Relaxed structures from a DFT study of a vacancy of Te next to interstitial H in CdTe (F-43m)

They can include metastable forms, forms that only their symmetry keeps from distorting, and reference structures, such as a clean host or a free molecule. Many lattices were held, and may come from another functional. Learned potentials proposed many of the starting structures, and made any amorphous part.

A supercell with the defect (32 Cd, 1 H and 31 Te atoms, charge -1), relaxed in r2SCAN:
64
Lattice="0 0 13.1147 0 13.1149 0 -13.1149 0 0" pbc="T T T"
Cd -3.244 9.752 0.009
Cd -6.505 13.099 -0.001
Cd -12.994 6.208 0.349
Cd -3.313 3.97 0.613
Te -11.415 1.594 1.58
Te -4.922 1.694 1.618
Te -8.177 4.921 1.636
Te -4.941 8.184 1.644
Te -8.197 11.469 1.633
Te -1.64 11.482 1.631
H -0.148 4.859 1.699
Te -11.459 8.198 1.694
Cd -3.313 5.945 2.588
Cd -12.883 3.541 3.016
Cd -3.251 0.094 3.239
Cd -6.586 3.237 3.32
Cd -9.76 6.596 3.308
Cd -0.104 9.772 3.315
Cd -6.515 9.872 3.283
Cd -9.862 13.071 3.295
Te -1.527 1.837 4.721
Te -1.809 7.971 4.67
Te -4.922 4.939 4.864
Te -11.544 11.45 4.92
Te -4.841 11.506 4.912
Te -8.236 1.597 4.96
Te -11.415 4.977 4.963
Te -8.147 8.243 4.968
Cd -0.075 0.076 6.481
Cd -3.251 3.318 6.464
Cd -0.106 6.617 6.466
Cd -3.201 9.745 6.454
Cd -9.862 3.262 6.601
Cd -6.505 6.558 6.573
Cd -9.875 9.848 6.571
Cd -6.515 13.109 6.563
Te -11.544 1.637 8.222
Te -4.841 1.646 8.166
Te -8.197 4.924 8.203
Te -1.64 4.926 8.19
Te -11.551 8.194 8.177
Te -4.844 8.194 8.218
Te -8.194 11.476 8.196
Te -1.654 11.478 8.194
Cd -6.516 3.274 9.8
Cd -9.888 6.571 9.81
Cd -6.518 9.852 9.821
Cd -9.875 13.102 9.824
Cd -3.201 0.103 9.927
Cd -0.104 3.242 9.9
Cd -3.244 6.548 9.92
Cd -0.081 9.77 9.902
Te -8.148 1.59 11.429
Te -8.247 8.24 11.432
Te -11.459 4.864 11.474
Te -4.941 4.913 11.488
Te -11.551 11.495 11.478
Te -4.844 11.454 11.478
Te -1.809 1.887 11.702
Te -1.513 7.989 11.683
Cd -0.107 0.091 13.055
Cd -9.76 3.249 13.076
Cd -6.583 6.615 13.057
Cd -9.888 9.862 13.101

A supercell with the defect (32 Cd, 1 H and 31 Te atoms, charge -1), relaxed in HSE06:
64
Lattice="0 0 13.1147 0 13.1149 0 -13.1149 0 0" pbc="T T T"
Cd -3.24 9.756 0.006
Cd -12.958 6.223 0.334
Cd -3.344 3.957 0.611
Te -11.417 1.597 1.578
Te -4.929 1.68 1.63
Te -8.174 4.921 1.636
Te -4.946 8.192 1.635
Te -8.197 11.472 1.633
Te -1.639 11.481 1.632
H -0.148 4.867 1.691
Te -11.449 8.205 1.7
Cd -3.343 5.948 2.602
Cd -12.878 3.542 3.015
Cd -3.248 0.087 3.246
Cd -6.588 3.233 3.325
Cd -9.755 6.594 3.31
Cd -0.104 9.771 3.318
Cd -6.518 9.871 3.281
Cd -9.862 13.074 3.291
Te -1.525 1.831 4.726
Te -1.809 7.98 4.682
Te -4.929 4.927 4.877
Te -11.54 11.451 4.918
Te -4.848 11.505 4.912
Te -8.24 1.597 4.961
Te -11.416 4.98 4.96
Te -8.147 8.243 4.966
Cd -0.067 0.072 6.485
Cd -3.248 3.311 6.47
Cd -0.105 6.616 6.469
Cd -3.209 9.751 6.46
Cd -9.862 3.267 6.598
Cd -6.507 6.56 6.573
Cd -9.874 9.848 6.569
Cd -6.519 13.109 6.563
Te -11.54 1.639 8.221
Te -4.848 1.645 8.168
Te -8.197 4.924 8.2
Te -1.639 4.925 8.191
Te -11.546 8.194 8.176
Te -4.849 8.195 8.219
Te -8.195 11.476 8.196
Te -1.652 11.479 8.194
Cd -6.518 3.276 9.801
Cd -9.884 6.569 9.807
Cd -6.522 9.849 9.823
Cd -9.874 13.103 9.824
Cd -3.209 0.097 9.922
Cd -0.104 3.239 9.901
Cd -3.24 6.551 9.916
Cd -0.073 9.773 9.899
Te -8.147 1.591 11.429
Te -8.251 8.24 11.432
Te -11.449 4.857 11.467
Te -4.946 4.922 11.48
Te -11.546 11.496 11.478
Te -4.849 11.453 11.477
Te -1.809 1.875 11.692
Te -1.511 7.995 11.677
Cd -0.105 0.088 13.056
Cd -9.756 3.247 13.078
Cd -6.586 6.617 13.055
Cd -9.884 9.865 13.103
Cd -6.506 13.099 13.112

A supercell with the defect (32 Cd, 1 H and 31 Te atoms, charge -1), relaxed in PBEsol:
64
Lattice="0 0 13.1147 0 13.1149 0 -13.1149 0 0" pbc="T T T"
Cd -6.506 13.101 0
Cd -12.982 6.214 0.343
Cd -3.37 3.968 0.601
Te -11.415 1.591 1.578
Te -4.921 1.687 1.631
Te -8.173 4.92 1.637
Te -4.944 8.198 1.629
Te -8.198 11.47 1.632
Te -1.638 11.483 1.631
H -0.167 4.852 1.705
Te -11.461 8.195 1.702
Cd -3.37 5.957 2.59
Cd -12.869 3.535 3.023
Cd -3.244 0.087 3.25
Cd -6.588 3.236 3.321
Cd -9.763 6.589 3.309
Cd -0.104 9.777 3.321
Cd -6.521 9.874 3.28
Cd -9.859 13.075 3.291
Te -1.521 1.824 4.733
Te -1.809 7.991 4.688
Te -4.921 4.926 4.87
Te -11.533 11.449 4.918
Te -4.848 11.504 4.911
Te -8.236 1.599 4.958
Te -11.415 4.979 4.966
Te -8.145 8.237 4.962
Cd -0.058 0.07 6.487
Cd -3.244 3.307 6.47
Cd -0.104 6.623 6.47
Cd -3.209 9.758 6.466
Cd -9.859 3.266 6.597
Cd -6.506 6.557 6.571
Cd -9.868 9.844 6.568
Cd -6.518 13.112 6.561
Te -11.533 1.639 8.223
Te -4.848 1.646 8.168
Te -8.198 4.925 8.202
Te -1.638 4.927 8.19
Te -11.54 8.192 8.178
Te -4.85 8.194 8.217
Te -8.192 11.476 8.197
Te -1.647 11.48 8.192
Cd -6.521 3.277 9.798
Cd -9.888 6.566 9.816
Cd -6.523 9.849 9.824
Cd -9.868 13.105 9.828
Cd -3.208 0.091 9.914
Cd -0.104 3.237 9.895
Cd -3.234 6.56 9.912
Cd -0.065 9.778 9.894
Te -8.145 1.596 11.435
Te -8.249 8.235 11.437
Te -11.461 4.855 11.477
Te -4.944 4.928 11.474
Te -11.54 11.494 11.48
Te -4.85 11.455 11.478
Te -1.809 1.869 11.681
Te -1.505 8 11.672
Cd -0.105 0.087 13.049
Cd -9.763 3.249 13.083
Cd -6.585 6.614 13.057
Cd -3.234 9.76 13.112
Cd -9.888 9.856 13.106

A supercell with the defect (32 Cd, 1 H and 31 Te atoms, charge -1), relaxed in RPBE:
64
Lattice="0 0 13.1147 0 13.1149 0 -13.1149 0 0" pbc="T T T"
Cd -6.495 0 0.006
Cd -3.25 9.748 0.006
Cd -13.09 6.167 0.39
Cd -3.197 3.987 0.57
Te -11.403 1.574 1.582
Te -4.89 1.74 1.586
Te -8.178 4.924 1.634
Te -8.191 11.462 1.623
Te -1.646 11.483 1.628
H -0.163 4.808 1.749
Te -11.489 8.175 1.68
Te -4.929 8.172 1.657
Cd -3.197 5.988 2.571
Cd -12.869 3.5 3.058
Cd -3.263 0.106 3.221
Cd -6.573 3.243 3.314
Cd -9.768 6.598 3.303
Cd -0.104 9.77 3.309
Cd -6.513 9.872 3.284
Cd -9.851 13.054 3.301
Te -1.83 7.954 4.64
Te -1.534 1.836 4.721
Te -4.89 4.972 4.817
Te -11.552 11.444 4.924
Te -4.836 11.513 4.905
Te -8.227 1.601 4.956
Te -11.403 4.975 4.983
Te -8.149 8.244 4.967
Cd -3.204 9.743 6.446
Cd -0.088 0.077 6.48
Cd -3.263 3.336 6.451
Cd -0.119 6.615 6.454
Cd -9.851 3.256 6.618
Cd -6.495 6.551 6.557
Cd -9.881 9.842 6.575
Cd -6.514 13.109 6.564
Te -11.552 1.633 8.228
Te -4.836 1.652 8.159
Te -8.191 4.934 8.21
Te -1.646 4.929 8.189
Te -11.567 8.191 8.175
Te -4.844 8.194 8.214
Te -8.197 11.477 8.195
Te -1.664 11.478 8.194
Cd -6.513 3.273 9.801
Cd -9.908 6.569 9.818
Cd -6.521 9.852 9.82
Cd -9.881 13.097 9.831
Cd -3.204 0.112 9.929
Cd -0.104 3.248 9.902
Cd -3.25 6.551 9.923
Cd -0.096 9.766 9.906
Te -8.149 1.59 11.428
Te -8.252 8.239 11.433
Te -11.489 4.877 11.496
Te -4.929 4.9 11.5
Te -11.567 11.497 11.481
Te -4.844 11.458 11.478
Te -1.83 1.917 11.718
Te -1.513 7.98 11.692
Cd -0.119 0.103 13.057
Cd -9.768 3.255 13.074
Cd -6.578 6.615 13.056
Cd -9.908 9.854 13.103
